{"compound": "tetragonal LaSrSi4", "space_group": "I-4m2, #119", "system": "neutral strontium-site vacancy, simulation box of 30 atoms", "method": "hybrid DFT (HSE06)", "N(E) within ~0.4 eV of EF [states/eV per atom]": 0.249}